First-principles data

Formula  Space group  expt.  Functional  Remark  Result
Nb6Co16Si7 G phase  -  -  DFT-r2SCAN  -  largest phonon frequency in the Brillouin zone 484 cm-1; DOS-weighted average phonon frequency ωav 250 cm-1; Debye temperature from the first moment of the phonon density of states 480 K; largest frequency gap in the phonon band structure 34 cm-1; zero-point energy correction 46.6 meV atom⁻¹; specific heat cv at 298 K 0.373 J g⁻¹ K⁻¹
Zn2GeAs4  Pnma  -  DFT-r2SCAN  -  largest phonon frequency in the Brillouin zone 287 cm-1; DOS-weighted average phonon frequency ωav 163 cm-1; Debye temperature from the first moment of the phonon density of states 313 K; largest frequency gap in the phonon band structure 10 cm-1; zero-point energy correction 30.4 meV atom⁻¹; specific heat cv at 298 K 0.327 J g⁻¹ K⁻¹
CsSmS2  R-3m  -  r²SCAN+rVV10  -  largest phonon frequency in the Brillouin zone 287 cm-1; highest Γ-point LO phonon wavenumber 287 cm-1; DOS-weighted average phonon frequency ωav 149 cm-1; Debye temperature from the first moment of the phonon density of states 285 K; largest frequency gap in the phonon band structure 25 cm-1; zero-point energy correction 27.7 meV atom⁻¹
YbCoGe2  Cmcm  -  DFT-r2SCAN  -  largest phonon frequency in the Brillouin zone 314 cm-1; DOS-weighted average phonon frequency ωav 152 cm-1; Debye temperature from the first moment of the phonon density of states 292 K; largest frequency gap in the phonon band structure 10 cm-1; zero-point energy correction 28.3 meV atom⁻¹; specific heat cv at 298 K 0.250 J g⁻¹ K⁻¹
SrBiO3  R-3c  -  DFT-r2SCAN  has imaginary modes; may be too low, without LO-TO splitting  largest phonon frequency in the Brillouin zone 494 cm-1
MgHgSeS  R3m  -  r²SCAN+rVV10  -  largest phonon frequency in the Brillouin zone 348 cm-1; highest Γ-point LO phonon wavenumber 348 cm-1; DOS-weighted average phonon frequency ωav 169 cm-1; Debye temperature from the first moment of the phonon density of states 324 K; largest frequency gap in the phonon band structure 10 cm-1; zero-point energy correction 31.4 meV atom⁻¹
Li2Ga2GeS6  Fdd2  -  DFT-r2SCAN  -  largest phonon frequency in the Brillouin zone 426 cm-1; highest Γ-point LO phonon wavenumber 426 cm-1; DOS-weighted average phonon frequency ωav 227 cm-1; Debye temperature from the first moment of the phonon density of states 436 K; largest frequency gap in the phonon band structure 20 cm-1; zero-point energy correction 42.2 meV atom⁻¹
SrHgGeSe4  Ama2  -  r²SCAN+rVV10  -  largest phonon frequency in the Brillouin zone 306 cm-1; highest Γ-point LO phonon wavenumber 306 cm-1; DOS-weighted average phonon frequency ωav 129 cm-1; Debye temperature from the first moment of the phonon density of states 248 K; largest frequency gap in the phonon band structure 41 cm-1; zero-point energy correction 24.1 meV atom⁻¹
C8H10N4O2  P21/c  -  r²SCAN+rVV10  -  largest phonon frequency in the Brillouin zone 3586 cm-1; highest Γ-point LO phonon wavenumber 3586 cm-1; DOS-weighted average phonon frequency ωav 1157 cm-1; Debye temperature from the first moment of the phonon density of states 2219 K; largest frequency gap in the phonon band structure 1487 cm-1; zero-point energy correction 215.2 meV atom⁻¹
CdAs2  P41212  -  r²SCAN+rVV10  -  largest phonon frequency in the Brillouin zone 269 cm-1; DOS-weighted average phonon frequency ωav 149 cm-1; Debye temperature from the first moment of the phonon density of states 286 K; largest frequency gap in the phonon band structure 20 cm-1; zero-point energy correction 27.7 meV atom⁻¹; specific heat cv at 298 K 0.270 J g⁻¹ K⁻¹
LiH2PO3  Pna21  -  DFT-r2SCAN  -  largest phonon frequency in the Brillouin zone 2758 cm-1; highest Γ-point LO phonon wavenumber 2757 cm-1; DOS-weighted average phonon frequency ωav 781 cm-1; Debye temperature from the first moment of the phonon density of states 1497 K; largest frequency gap in the phonon band structure 1160 cm-1; zero-point energy correction 145.2 meV atom⁻¹
AuV2S4  Imm2  -  DFT-r2SCAN  may be too low, without LO-TO splitting  largest phonon frequency in the Brillouin zone 486 cm-1
Co2AlSi2  P-3m1  -  DFT-r2SCAN  -  largest phonon frequency in the Brillouin zone 459 cm-1; DOS-weighted average phonon frequency ωav 285 cm-1; Debye temperature from the first moment of the phonon density of states 547 K; largest frequency gap in the phonon band structure 50 cm-1; zero-point energy correction 53.0 meV atom⁻¹; specific heat cv at 298 K 0.525 J g⁻¹ K⁻¹
L10 CoNi  -  -  DFT-r2SCAN  -  largest phonon frequency in the Brillouin zone 302 cm-1; DOS-weighted average phonon frequency ωav 211 cm-1; Debye temperature from the first moment of the phonon density of states 404 K; largest frequency gap in the phonon band structure 0 cm-1; zero-point energy correction 39.2 meV atom⁻¹; specific heat cv at 298 K 0.388 J g⁻¹ K⁻¹
Ba2PbO3  P-1  -  DFT-r2SCAN  -  largest phonon frequency in the Brillouin zone 574 cm-1; highest Γ-point LO phonon wavenumber 574 cm-1; DOS-weighted average phonon frequency ωav 199 cm-1; Debye temperature from the first moment of the phonon density of states 382 K; largest frequency gap in the phonon band structure 41 cm-1; zero-point energy correction 37.0 meV atom⁻¹
NiTeO4  Imma  -  r²SCAN+U  -  largest phonon frequency in the Brillouin zone 749 cm-1; highest Γ-point LO phonon wavenumber 749 cm-1; DOS-weighted average phonon frequency ωav 389 cm-1; Debye temperature from the first moment of the phonon density of states 746 K; largest frequency gap in the phonon band structure 41 cm-1; zero-point energy correction 72.3 meV atom⁻¹
GdCuO3  Pnma  -  DFT-r2SCAN  may be too low, without LO-TO splitting  largest phonon frequency in the Brillouin zone 635 cm-1
BaZrGeO5  C2/c  -  DFT-r2SCAN  -  largest phonon frequency in the Brillouin zone 846 cm-1
ErSCl  Pmmn  -  r²SCAN+rVV10  -  largest phonon frequency in the Brillouin zone 358 cm-1; highest Γ-point LO phonon wavenumber 358 cm-1; DOS-weighted average phonon frequency ωav 175 cm-1; Debye temperature from the first moment of the phonon density of states 335 K; largest frequency gap in the phonon band structure 27 cm-1; zero-point energy correction 32.5 meV atom⁻¹
CaCu3Fe2Sb2O12  Pn-3  -  r²SCAN+U  -  largest phonon frequency in the Brillouin zone 706 cm-1; DOS-weighted average phonon frequency ωav 358 cm-1; Debye temperature from the first moment of the phonon density of states 687 K; largest frequency gap in the phonon band structure 40 cm-1; zero-point energy correction 66.6 meV atom⁻¹; specific heat cv at 298 K 0.491 J g⁻¹ K⁻¹
K3GaS3  P21/c  -  r²SCAN+rVV10  -  largest phonon frequency in the Brillouin zone 391 cm-1; highest Γ-point LO phonon wavenumber 391 cm-1; DOS-weighted average phonon frequency ωav 162 cm-1; Debye temperature from the first moment of the phonon density of states 311 K; largest frequency gap in the phonon band structure 40 cm-1; zero-point energy correction 30.2 meV atom⁻¹
hexagonal ZnS  -  ZnS (zincblende, F-43m): zone-centre LO phonon 352 cm⁻¹ (298 K); ZnS (β (cubic), F-43m): Debye temperature 340 K (single crystal)  DFT-r2SCAN  -  largest phonon frequency in the Brillouin zone 343 cm-1; highest Γ-point LO phonon wavenumber 343 cm-1; DOS-weighted average phonon frequency ωav 214 cm-1; Debye temperature from the first moment of the phonon density of states 410 K; largest frequency gap in the phonon band structure 69 cm-1; zero-point energy correction 39.7 meV atom⁻¹
CdAl2SeS3  P1  -  DFT-r2SCAN  -  largest phonon frequency in the Brillouin zone 492 cm-1; highest Γ-point LO phonon wavenumber 492 cm-1; DOS-weighted average phonon frequency ωav 238 cm-1; Debye temperature from the first moment of the phonon density of states 458 K; largest frequency gap in the phonon band structure 47 cm-1; zero-point energy correction 44.4 meV atom⁻¹
MnInCrSe3  Cmcm  -  DFT-r2SCAN  -  largest phonon frequency in the Brillouin zone 282 cm-1; DOS-weighted average phonon frequency ωav 134 cm-1; Debye temperature from the first moment of the phonon density of states 258 K; largest frequency gap in the phonon band structure 12 cm-1; zero-point energy correction 25.0 meV atom⁻¹; specific heat cv at 298 K 0.312 J g⁻¹ K⁻¹
Li6Sr3Ta2O11  Pmma  -  DFT-r2SCAN  -  largest phonon frequency in the Brillouin zone 832 cm-1; highest Γ-point LO phonon wavenumber 825 cm-1; DOS-weighted average phonon frequency ωav 353 cm-1; Debye temperature from the first moment of the phonon density of states 677 K; largest frequency gap in the phonon band structure 41 cm-1; zero-point energy correction 65.6 meV atom⁻¹
BiScIn2O6  R3  -  DFT-r2SCAN  -  largest phonon frequency in the Brillouin zone 604 cm-1; highest Γ-point LO phonon wavenumber 604 cm-1; DOS-weighted average phonon frequency ωav 301 cm-1; Debye temperature from the first moment of the phonon density of states 578 K; largest frequency gap in the phonon band structure 17 cm-1; zero-point energy correction 56.0 meV atom⁻¹
C3H3F3NNaO3S  Pnma  -  r²SCAN+rVV10  -  largest phonon frequency in the Brillouin zone 3152 cm-1; DOS-weighted average phonon frequency ωav 750 cm-1; Debye temperature from the first moment of the phonon density of states 1438 K; largest frequency gap in the phonon band structure 856 cm-1; zero-point energy correction 139.4 meV atom⁻¹; specific heat cv at 298 K 1.00 J g⁻¹ K⁻¹
AlCmO3  R-3c  -  DFT-r2SCAN  -  largest phonon frequency in the Brillouin zone 763 cm-1; DOS-weighted average phonon frequency ωav 374 cm-1; Debye temperature from the first moment of the phonon density of states 717 K; largest frequency gap in the phonon band structure 0 cm-1; zero-point energy correction 69.5 meV atom⁻¹; specific heat cv at 298 K 0.288 J g⁻¹ K⁻¹
RbUBr6  R-3  -  r²SCAN+rVV10  -  largest phonon frequency in the Brillouin zone 230 cm-1; highest Γ-point LO phonon wavenumber 229 cm-1; DOS-weighted average phonon frequency ωav 94 cm-1; Debye temperature from the first moment of the phonon density of states 180 K; largest frequency gap in the phonon band structure 74 cm-1; zero-point energy correction 17.5 meV atom⁻¹
SrMgGe  Pnma  -  DFT-r2SCAN  -  largest phonon frequency in the Brillouin zone 263 cm-1; highest Γ-point LO phonon wavenumber 258 cm-1; DOS-weighted average phonon frequency ωav 148 cm-1; Debye temperature from the first moment of the phonon density of states 284 K; largest frequency gap in the phonon band structure 21 cm-1; zero-point energy correction 27.5 meV atom⁻¹
GdV6Sn6  P6/mmm  -  DFT-r2SCAN  -  largest phonon frequency in the Brillouin zone 289 cm-1; DOS-weighted average phonon frequency ωav 164 cm-1; Debye temperature from the first moment of the phonon density of states 315 K; largest frequency gap in the phonon band structure 0 cm-1; zero-point energy correction 30.5 meV atom⁻¹; specific heat cv at 298 K 0.260 J g⁻¹ K⁻¹
Gd4B4O11F2  C2/c  -  DFT-r2SCAN  -  largest phonon frequency in the Brillouin zone 1398 cm-1; highest Γ-point LO phonon wavenumber 1398 cm-1; DOS-weighted average phonon frequency ωav 487 cm-1; Debye temperature from the first moment of the phonon density of states 934 K; largest frequency gap in the phonon band structure 105 cm-1; zero-point energy correction 90.5 meV atom⁻¹